Simulation summary

r2SCAN with half a core hole predicts that an O atom (neighbours Ga at 1.83 Å (which has 4 O), Zn at 1.93 Å (4 O), Zn at 1.95 Å (4 O)) in low-density amorphous structure of InGaZnO₄ at 5.24 grams per cubic centimetre (quenched structure 8, no defects, broadening of 1 eV, energy axis shifted so the ZnO peak matches experiment) (remark: such values missed their lab check; a learned potential made the glass) has an onset of the O K-edge absorption (where the cross-section reaches 0.25 Mb) of 532.48 eV, a centroid of the O K-edge absorption (over 528 to 548 eV) of 538.98 eV, a peak energy of the O K-edge absorption (1st of 2 peaks) of 535.0 eV and a peak energy of the O K-edge absorption (2nd of 2 peaks) of 546.0 eV.